Task: estimate the PBEsol (partly with r2SCAN force constants) + T-matrix and Boltzmann transport result for La substituting for B (La_B) in zinc-blende boron monophosphide (charge state 0, optimized geometry with off-center La) (remark: the same calculation in r2SCAN missed its lab check; rough, as it's largely extrapolated to long waves; from a small supercell, whose images affect the defect strongly; the force constants are rough).
Answer: phononic thermal conductivity at 300 K with 1 × 10²¹ defects per cubic centimetre 19.5 W m⁻¹ K⁻¹

Q: What does DFT-PBEsol give for interstitial N at the Σ7 (321)[-111] symmetric tilt grain boundary in CsCl-type RuAl (solute coverage 1.0 atoms/nm²) (remark: not checked against measurements)?
A: The most-stable-site segregation energy, bulk RuAl same-site reference, negative when bound is -0.79 eV.

Q: What does CCSD(T)//ωB97X-D3(BJ) give for the gas-phase dissociative ionization e⁻ + Hdmap → CH3CH(CH2)OH + NMe2⁺ + 2 e⁻ (parent molecule: 1-dimethylamino-2-propanol) (remark: a ground state's spin is unsure; the ion is taken intact, though it has a lower isomer)?
A: The thermochemical threshold Eth(0 K) is 12.43 eV.

Q: What does r2SCAN+rVV10 give for w-GaN (stress-free, uniform polarization reversal through the layered hexagonal structure)?
A: The ferroelectric polarization Ps along c, half of the total reversal 2P_s is 134.2 μC/cm2, the mean anion displacement relative to the cations is 1.276 Å and the effective charge per anion over the polarization reversal path is -2.97 e.

Task: estimate the r2SCAN+rVV10 result for Lu,Ta:Hf0.5Zr0.5O2, orthorhombic Pbcn, 12.5% Lu + 12.5% Ta on cation sites (σ = 0, single SQS configuration, Hf12Zr12Lu4Ta4O64).
Answer: average QTAIM atomic charge of Lu 2.23 e, average QTAIM atomic charge of Hf 2.73 e, average QTAIM atomic charge of Zr 2.70 e, average QTAIM atomic charge of Ta 3.05 e and average QTAIM atomic charge of O -1.35 e

Q: What does rev-vdW-DF2//r2SCAN+rVV10 give for the reaction Al* + F* + Hhfac(g) → Al(hfac)* + HF(g) at a top Al atom (originally bonded to 3 O and 3 F) on fluorinated α-phase Al2O3(0001) with 15.3 F per square nanometre (1.37 nm^2 surface supercell) (remark: not checked against measurements; a state may be metastable)?
A: The ligand uptake energy (negative = exothermic) is 1.76 eV.

Task: estimate the PBE0-D3(BJ) result for the gas-phase reaction SiMe2(OMe)2 + NH3 → SiMe(NH2)(OMe)2 + CH4.
Answer: transition-state imaginary wavenumber (magnitude) 1067 cm⁻¹, RTS(N-H) for bond breaking 1.152 Å, RTS(Si-C) for bond breaking 2.464 Å, C···H separation in the TS structure for the nascent bond 1.567 Å and Si···N separation in the TS structure for the nascent bond 1.858 Å

Q: What does harmonic transition-state theory on rev-vdW-DF2 give for the reaction of adsorbed cyclo[CCCH2CH2CHCHCH2CH] with adsorbed O to adsorbed cyclo[CCCH2CH2CCHCH2CH] and OH on Rh(211) (remark: this method missed its lab check on barriers)?
A: The log₁₀(k1/s⁻¹), forward step, per site with θ = 1 for each adsorbed reactant, T = 200 °C is -3.1, the log₁₀(k1/s⁻¹), forward step, per site with θ = 1 for each adsorbed reactant, T = 300 °C is -0.2, the log₁₀(k1/s⁻¹), forward step, per site with θ = 1 for each adsorbed reactant, T = 400 °C is 1.8 and the base-10 logarithm of the per-site reverse rate constant in s⁻¹ at 300 °C and unit coverages is 0.8.